Computed values

ordered Hf0.5Zr0.5Ge (P21/m, monoclinic), 4 + 4 superlattice by r2SCAN => mean distance from Hf to its 7 nearest neighbours 2.814 Å, mean distance from Zr to its 7 nearest neighbours 2.823 Å